Simulation summary

monoclinic K2CdBr2Cl2 [C2/m, No. 12], -2.25% biaxial strain in the (001) plane
functional: MS0
theoretical band gap: 3.97 eV

orthorhombic Ti3GaC [Cmcm, No. 63]
functional: LDA
remark: doubtful: it includes the strain energy of another functional's geometry
formation energy: -0.74 eV/atom

IrNiSi [P42/mmc]
functional: LDA
bulk modulus: 245 GPa

Ba2MgCd3Ge4 [C222], +1% biaxial strain in the (001) plane, other dimensions held
functional: r²SCAN
density of states within about 0.2 eV of the Fermi level: 0.295 states/eV per atom
energy relative to the unstrained cell: 1.798 meV/atom
mean in-plane stress, positive in tension: 1.087 GPa

orthorhombic In3P2As [Imm2, No. 44]
functional: LDA
lowest optical phonon at the zone centre (negative if imaginary): 57.55 cm⁻¹

orthorhombic RhCu2Al4 [Cmmm, No. 65]
functional: vdW-DF3-opt1
density of states within about 0.2 eV of the Fermi level: 0.241 states/eV per atom

monoclinic Ba2SrCaC4O12 [Pm, No. 6]
functional: AM05
remark: doubtful: it includes the strain energy of another functional's geometry
energy of mixing from BaCaC2O6 and BaSrC2O6 in the P21/m structure: 3.339 meV/atom

tetragonal LaCoNiAs2 [I-4m2, No. 119], -1% uniaxial strain along [001]
functional: PBEsol+SOC
magnetic moment: 0.11 μB/atom

rutile HfO2 [P42/mnm], +2% biaxial strain in the (001) plane
functional: HSEsol
theoretical band gap: 5.34 eV
experimental value: unstrained HfO2 (monoclinic, P21/c): band gap 5.7 eV

α-AlF3 [R-3c]
functional: HSE06+BSE
binding energy of the lowest direct exciton: 1.862 eV
energy of the lowest bright exciton: 9.164 eV
refractive index at 589 nm with excitons: 1.384
experimental value: refractive index 1.38 (at 589 nm)

trigonal HfSn2Te6 [P-3m1, No. 164], +1% biaxial strain in the (0001) plane
functional: BEEF-vdW
volume: 34.8 Å³/atom

tetragonal BaSrLa4Cd2O10 [I422, No. 97]
functional: HISS
theoretical band gap: 5.09 eV

orthorhombic Mn2Fe3 [Fmmm, No. 69]
functional: mBEEF
magnetic moment: 1.78 μB/atom

GaAl2BN4 [I-4], at 2 GPa
functional: r²SCAN
lowest optical phonon at the zone centre (negative if imaginary): 290.3 cm⁻¹
mean lattice thermal conductivity at 300 K: 77.96 W/(m K)
lattice thermal conductivity across the c axis at 300 K: 81.48 W/(m K)
lattice thermal conductivity along the c axis at 300 K: 70.90 W/(m K)
mean lattice thermal conductivity at 300 K with a single isotope of each element: 83.05 W/(m K)

Mg4AuTl [I422]
functional: AM05+SOC
density of states within about 0.2 eV of the Fermi level: 0.345 states/eV per atom

TaNbPd10 [C2/m]
functional: HSE06
formation energy: -0.50 eV/atom